[transition-state theory on rev-vdW-DF2//r2SCAN+rVV10] native oxide of molybdenum, modeled as amorphous MoO3 with 4.1 OH per nm², tricarbonyl(trimethylenemethane)ruthenium adsorbed on a full inhibitor layer of ethanol (bound by EtOH + OH* → C2H5O* + H2O; 3.4 per nm²), less one molecule per cell,, 10 Pa gas pressure, 1.46 nm² cell (remark: not checked against measurements; one patch of a glass that a learned potential made; with estimated vibrations): common logarithm of the fraction of sites occupied by the intact molecule at equilibrium at 250 °C, disregarding reactions = -9.0
[transition-state theory on rev-vdW-DF2//r2SCAN+rVV10] amorphous SiO2 with 4.1 OH per nm², MoO2Cl2 adsorbed on a full inhibitor layer of phenol (bound by phenol + OH* → C6H5O* + H2O; 4.1 per nm²), less one molecule per cell,, 1.45 nm² cell, gas at 10 Pa (remark: not checked against measurements; one patch of a glass that a learned potential made; the slab has a lower form; with estimated vibrations): common logarithm of the fraction of sites occupied by the intact molecule at equilibrium at 400 °C, disregarding reactions = -10.2